InGa2YN4 (I-4m2) by MACE-MPA-0 (machine-learned potential) → E_f -0.34 eV atom⁻¹
Al2NP (P-6m2) by rVV10 → lowest zone-centre optic mode frequency (negative when imaginary) -285.3 cm⁻¹